Formula  System  Method  pre-recoil N–Ga bond distance between the kicked species and the surface [angstrom]  Group-internal mean N–H bond length, pre-kick [angstrom]  Total Bader charge of the group before recoil [e]  net Bader charge of the kicked nitrogen atom prior to recoil [e]  Average Bader charge on the bonded Ga neighbours prior to recoil [e]
NH2/H-terminated GaN(10-10) surface, with one NH2 atop every topmost Ga and one H atop every topmost N  recoil ejection of NH2 from the surface, kick along the outward normal to the group NH2 as a whole, which has 1 N-Ga bond to the surface and whose N lies 0.73 Å below the highest atom, 0.99 nm² cell at 0 K  r2SCAN  1.89  1.02  -0.57  -1.41  1.63